Simulation summary

At the PBEsol level, Heusler FeCo2Ge in Fm-3m (-3% biaxial strain in the (110) plane) (remark: doubtful: the average over energy may be far from the value at the Fermi level itself, and can even change the other way) shows a density of electronic states g(E) within roughly 0.2 eV on either side of the Fermi level of 1.049 states/eV per atom.